Calculated properties

formula  symmetry  case  theory  result
Ca3Ni6Sb5  Pmmn, orthorhombic  -  r²SCAN  occupation n_3d per Ni atom 9.0; centre of gravity of the occupied Ni 3d states with respect to the Fermi energy -1.77 eV; occupation n_5s per Sb atom 1.7; centre of gravity of the occupied Sb 5s states with respect to the Fermi energy -10.05 eV; occupation n_5p per Sb atom 4.0; centre of gravity of the occupied Sb 5p states with respect to the Fermi energy -3.55 eV
BaF4Zn  Cmc21, orthorhombic  -  r²SCAN  m*h,a 3.3 m₀; c-axis hole mass mh,c 3.5 m₀; mh* (∥ b) 18 m₀
Cs2I3O8(IO3)  P63  -  r²SCAN  electron effective mass for density of states calculations 10 m₀; effective density of states in the conduction band at 300 K 8.1e+20 cm^-3; CB1–CB2 separation 0.00 eV; hole mass 6.3 m₀; m*_DOS,h 7.4 m₀; VB effective density of states at 300 K 5e+20 cm^-3
Mg3W2Al18  Fd-3m  -  r²SCAN  mean atoms-in-molecules (AIM) basin volume for Mg 7.3 Å3; mean atoms-in-molecules (AIM) basin volume for W 41.1 Å3; mean atoms-in-molecules (AIM) basin volume for Al 15.7 Å3
Mo2V2W3  C2/m, monoclinic  -  r²SCAN  bandwidth of hyperbolic dispersion 0.00 eV; avg. Im ε_inter for λ from 800 to 2500 nm 39
Nb2P  Pmma  -  r²SCAN  shear modulus μ 115 GPa; Young's modulus E 291 GPa; ν 0.27; calculated density 7.51 g/cm³; B 211 GPa; universal anisotropic index 0.05
Ba5FGe3  I4/mcm, tetragonal  -  HSE06  computed band gap Eg 0.00 eV
ClNpO4P  C2/m, monoclinic  -  r²SCAN  computed smallest direct gap 1.53 eV; computed electronic band gap Eg with SOC included 1.38 eV
Ce2N6TaU  P21/c, monoclinic  -  r²SCAN  N(EF) with SOC 0.54 per eV per atom
CaScZn17  R3m, rhombohedral  -  r²SCAN  reflection dip wavelength λ_dip 620 nm; dip reflectance 58 %
C12H12AgN3O3S  P-1  -  r2SCAN+rVV10  EFG tensor eigenvalue Vzz for Ag 8.25 ×10²¹ V/m²; EFG asymmetry (Ag) 0.67; EFG tensor eigenvalue Vzz for S -23.0 ×10²¹ V/m²; EFG asymmetry (S) 0.62; absolute value of eQV_zz/h at the sulfur nucleus 38.6 MHz; highest S NQR frequency 20.5 MHz
AlBr3NSe  P21/c, monoclinic  -  r2SCAN+rVV10  E above hull 184 meV atom⁻¹; cohesive energy 3.27 eV/atom; calculated density 3.60 g/cm³
GeNO2  P2/m, monoclinic  -  r2SCAN+rVV10  mean atoms-in-molecules (AIM) basin volume for Ge 7.0 Å3; mean atoms-in-molecules (AIM) basin volume for O 14.0 Å3; mean atoms-in-molecules (AIM) basin volume for N 16.1 Å3
Au6Cu5Mg  Immm, orthorhombic  -  r²SCAN  Cu-3d N(EF) per eV per Cu atom 0.10; Au-5d N(EF) per eV per Au atom 0.081
Al(HPO4)(H2PO4)·H2O  P21/c, monoclinic  -  r2SCAN+rVV10  mean atoms-in-molecules (AIM) charge on Al 2.63 e; mean atoms-in-molecules (AIM) charge on H 0.66 e; mean atoms-in-molecules (AIM) charge on P 3.91 e; mean atoms-in-molecules (AIM) charge on O -1.53 e
Sr5BiP2  I4/mcm  -  r2SCAN+rVV10  shear modulus μ 27.4 GPa; Young's modulus E 65.8 GPa; ν 0.20; calculated density 4.53 g/cm³; B 36.4 GPa; universal anisotropic index 0.08
BiMnO6W  Cc, monoclinic  -  HSE06  maximum absolute local magnetic moment on Mn (atomic-sphere integration) 3.32 μ_B
LiMgP  Pnma  -  r²SCAN  me* 0.33 m₀
CsF10O6Re3  P-1, triclinic  -  r²SCAN  V/N 16.8 Å³ per atom
As12Co3Ni  R-3, rhombohedral  -  r²SCAN  V/N 17.4 Å³ per atom
NPZnZr  R-3m, rhombohedral  -  r2SCAN shifted to the HSE06 gap  computed onset–gap separation (E_onset − E_gap) 1.21 eV; direct absorption onset at α = 10 μm⁻¹ 2.50 eV; absorption coefficient at 589 nm from direct transitions 5.5 per μm; photovoltaic efficiency limit of a 0.5 μm film from direct optical transitions 5.5 %
Ba3MoN3  P63/m  -  r2SCAN+rVV10  number of electrons outside the atoms per formula unit 0.20
Bi2CoMnO6  C2/c, monoclinic  -  r2SCAN+U  absolute value of eQV_zz/h at the cobalt nucleus 100 MHz; highest Co NQR frequency 21.2 MHz; EFG tensor eigenvalue Vzz for Mn -1.87 ×10²¹ V/m²; EFG asymmetry (Mn) 0.77; absolute value of eQV_zz/h at the manganese nucleus 14.9 MHz; highest Mn NQR frequency 4.10 MHz
C13H9IN2O2  P-1, triclinic  -  r2SCAN+rVV10 shifted to the HSE06 gap  index of refraction at 63° to the b-axis for a wavelength of 589 nm 1.74; index of refraction at 31° to the b-axis for a wavelength of 589 nm 2.03; n(589 nm) at 22° from c 2.29
ClI4Pa  I4/m, tetragonal  -  r2SCAN+rVV10 shifted to the HSE06 gap  RI (long-wavelength limit) 2.20; high-frequency dielectric constant 4.84; real refractive index (589 nm) 2.44; long-wavelength birefringence 0.336; optical birefringence at 589 nm 0.472; direct absorption onset at α = 1 μm⁻¹ 2.52 eV
CsErTe3Zn  Cmcm, orthorhombic  -  r2SCAN+rVV10  enthalpy of formation -1.30 eV/atom
O5SrV2  Pmmn, orthorhombic  -  r2SCAN+U  bulk elastic modulus 71 GPa
Ti2Nb3Sn2  C2/m  -  r²SCAN  real permittivity ε′ at 633 nm 2.4; imaginary part of the dielectric function at 633 nm 25
Zr4CuSi  P4/mcc  -  r²SCAN  mean atoms-in-molecules (AIM) charge on Zr 0.75 e; mean atoms-in-molecules (AIM) charge on Cu -1.36 e; mean atoms-in-molecules (AIM) charge on Si -1.66 e
AsP3Y4  Cmmm, orthorhombic  -  r²SCAN  occupation n_4d per Y atom 1.9; occupation n_4s per As atom 1.5; centre of gravity of the occupied As 4s states with respect to the Fermi energy -10.28 eV; occupation n_4p per As atom 4.0; centre of gravity of the occupied As 4p states with respect to the Fermi energy -2.13 eV; occupation n_3p per P atom 4.0
Ba4Ti2IrO10  Cmce  193Ir Mössbauer spectrum  r²SCAN  δIS (Ir, rel. to Ir metal) -0.62 mm/s
LiPuOTe  P4/nmm  -  r²SCAN  me* 3.80 m₀